[HLE17] tetragonal iron nickel sulfide (FeNi2S4) in #141: electronic density of states near the Fermi level (within about 0.4 eV) = 0.589 states/eV per atom
[PBEsol] trigonal titanium molybdenum gallium carbide (TiMo3Ga2C2) in #156, substitutional W impurity at the Mo site (W_Mo) (site 2 of 3), 1/12 substitution: electronic density of states near the Fermi level (within about 0.4 eV) = 0.489 states/eV per atom
[LDA] WVS2Se2 in P1: electronic density of states near the Fermi level (within about 0.4 eV) = 0.540 states/eV per atom
[PBEsol] rhombohedral barium platinum aluminum phosphide (Ba2Pt6AlP) in #166, neutral antisite Al on the Pt sublattice (Al_Pt), periodic cell with 30 atoms: electronic density of states near the Fermi level (within about 0.4 eV) = 0.395 states/eV per atom
[HSE06] tetragonal strontium magnesium indium germanide (SrMg2InGe) in #107, neutral antisite Mg on the In sublattice (Mg_In), periodic cell with 25 atoms: electronic density of states near the Fermi level (within about 0.4 eV) = 0.224 states/eV per atom
[PBEsol] cubic Nb-Ir compound Nb3Ir in #223, substitutional Na impurity at the Nb site (Na_Nb), 1/24 substitution: electronic density of states near the Fermi level (within about 0.4 eV) = 0.730 states/eV per atom
[PBEsol] V2AlC MAX phase, substitutional Y impurity at the vanadium site (Y_V), 1/16 substitution: electronic density of states near the Fermi level (within about 0.4 eV) = 0.540 states/eV per atom
[vdW-DF2] monoclinic hafnium tungsten oxide (Hf3WO8) in #3: electronic density of states near the Fermi level (within about 0.4 eV) = 0.528 states/eV per atom
[GAM] trigonal tantalum tungsten germanide (TaWGe) in #157, substitutional Mo impurity at the Ta site (Mo_Ta), 1/9 substitution: electronic density of states near the Fermi level (within about 0.4 eV) = 0.382 states/eV per atom
[r2SCAN] orthorhombic Fe-Mn-Pt compound FeMn5Pt4 in #38: electronic density of states near the Fermi level (within about 0.4 eV) = 0.561 states/eV per atom, spin polarisation of the electronic states near the Fermi level = -20.86 %, maximum site-projected spin moment = 4.161 μ_B
[HSE06] rhombohedral Sc-Ir-Sn compound Sc2Ir3Sn2 in #160, neutral vacant Ir site (Va_Ir) (site 3 of 3), periodic cell with 28 atoms: electronic density of states near the Fermi level (within about 0.4 eV) = 0.271 states/eV per atom
[r²SCAN+SOC] Ti3Ta2C4 in C2/m: electronic density of states near the Fermi level (within about 0.4 eV) = 0.309 states/eV per atom
[HISS] trigonal Mg-Pd compound Mg5Pd in #157: electronic density of states near the Fermi level (within about 0.4 eV) = 0.319 states/eV per atom
[PBEsol] La6PtMg2 in P-62m: electronic density of states near the Fermi level (within about 0.4 eV) = 1.204 states/eV per atom
[BEEF-vdW] monoclinic La-Co-Cu compound La8CoCu2 in #12: electronic density of states near the Fermi level (within about 0.4 eV) = 1.274 states/eV per atom
[r2SCAN] trigonal calcium copper indium silicide (Ca3CuIn3Si2) in #157, neutral antisite Si on the In sublattice (Si_In), periodic cell with 27 atoms: electronic density of states near the Fermi level (within about 0.4 eV) = 0.263 states/eV per atom
[MS-PBEl] tetragonal barium titanium oxide (Ba2Ti5O9) in #123, neutral vacant Ti site (Va_Ti) (6-fold site), periodic cell with 32 atoms: electronic density of states near the Fermi level (within about 0.4 eV) = 0.295 states/eV per atom
[SG4] tetragonal Mg-Ni-Ag compound Mg2NiAg in #123, substitutional Au impurity at the Ag site (Au_Ag), 1/8 substitution: electronic density of states near the Fermi level (within about 0.4 eV) = 0.417 states/eV per atom
[LDA] Ti3SiN2 in P63/mmc: electronic density of states near the Fermi level (within about 0.4 eV) = 0.399 states/eV per atom
[PBEsol] TiNb2TaCo4Si4 in Pmm2: electronic density of states near the Fermi level (within about 0.4 eV) = 0.892 states/eV per atom
[r2SCAN] TaNb3N4 in Imm2, Bi substituting for Nb (site 1 of 2), 16.7% Bi: electronic density of states near the Fermi level (within about 0.4 eV) = 0.175 states/eV per atom
[v2-sregTM] CoFe in P4mm, Cu substituting for Co (site 3 of 4), 1 in 16: electronic density of states near the Fermi level (within about 0.4 eV) = 0.631 states/eV per atom, spin polarisation of the electronic states near the Fermi level = -53.38 %, total spin moment per cell = 69.84 μ_B, maximum site-projected spin moment = 2.781 μ_B
[r2SCAN] NbPdSi in Pnma, V substituting for Nb, 25% V: electronic density of states near the Fermi level (within about 0.4 eV) = 0.579 states/eV per atom
[optPBE-vdW] ScMn3Ni8 in P3m1, Co substituting for Ni (site 1 of 4), 1 in 24: electronic density of states near the Fermi level (within about 0.4 eV) = 0.912 states/eV per atom, spin polarisation of the electronic states near the Fermi level = -36.95 %, total spin moment per cell = 44.23 μ_B, maximum site-projected spin moment = 3.619 μ_B